LDA run on HgZn3S4 (No. 6), neutral V_Zn center (site 3 of 3), biaxially strained by +2% in (010) (hexagonal {11-20}), supercell of 32 atoms, referenced to the elemental phases (remark: doubtful: it includes the strain energy of another functional's geometry) finished: defect formation energy = 3.9 eV